We ran r2SCAN on the S-Li pair (S_O–Li_i) in m-HfO2 (remark: a level of S_O–Li_i may be missing) and found that its metastable transition level above valence band (+4/+3) is 0.09 eV, its metastable transition level above valence band (+3/+2) is 1.46 eV and its metastable transition level above valence band (+2/+1) is 0.67 eV.